DFT results

* Ti₁₆Sr₁₅GeO₄₈ (space group Fmm2): r2SCAN meta-GGA net magnetic moment 0.0 μB/atom
* blue gold (In₂Au): MS2 net magnetic moment 0.0 μB/atom
* Zr₃Si₂As₄ (space group Pnma): r2SCAN meta-GGA net magnetic moment 0.0 μB/atom
* ScBiSr₂O₆ (space group P2₁/c): r2SCANh net magnetic moment 0.0 μB/atom
* Ti₄Sr₄Ge₅O₂₂ (space group P2₁/c): HSE06 hybrid DFT net magnetic moment 0.0 μB/atom
* MgHgIn4Se8 (space group P-4): r2SCAN+rVV10 net magnetic moment 0.0 μB/atom
* Ti2WNi (space group Fm-3m): r2SCAN meta-GGA net magnetic moment 0.0 μB/atom
* RaBa₂₃Bi₁₅O₆₄N (space group R3m): r2SCAN meta-GGA net magnetic moment 0.0 μB/atom
* GeSeS (space group C2/c): r2SCAN+D4 net magnetic moment 0.0 μB/atom
* InNi₄Y (space group F4̄3m): r2SCAN meta-GGA net magnetic moment 0.0 μB/atom
* TiSiSe (space group P4/nmm): r2SCAN+rVV10 net magnetic moment 0.0 μB/atom
* wurtzite-derived MoZn₃N₄: r2SCAN meta-GGA net magnetic moment 0.0 μB/atom